Simulation summary

clean Si(001)-2×1, reaction AsH3(g) → AsH2* + H* (dissociative adsorption) at the two atoms of one dimer (bare Si and bare Si), 2.36 nm² cell by r²SCAN+rVV10 => ΔZPE‡ (transition state minus adsorbed state) -0.09 eV, zero-point vibrational energy (ZPVE) correction to the TS energy, relative to the separated reactants -0.01 eV, zero-point vibrational energy (ZPVE) correction to the adsorption energy of the reactant before it reacts 0.07 eV, zero-point vibrational contribution to the energy of reaction, with the separated reactants as the zero of energy and the product as the final state 0.07 eV
α-cristobalite SiO2(101) with 4.9 single silanols per nm², reaction O-Mg(C5H5)* + H2O + H2O → O-Mg(OH)* + CpH + H2O (co-reactant's ligand exchange; following O-H* + MgCp2 → O-Mg(C5H5)* + CpH; the grafted Mg is bonded to one O and one OH of the surface), 1.63 nm² cell by r²SCAN+rVV10 => ΔZPE‡ (transition state minus adsorbed state) -0.12 eV, zero-point vibrational energy (ZPVE) correction to the TS energy, relative to the separated reactants 0.08 eV, zero-point correction to the co-adsorption energy of both molecules before reaction 0.20 eV, change in zero-point energy from the separated reactants to the separated products 0.03 eV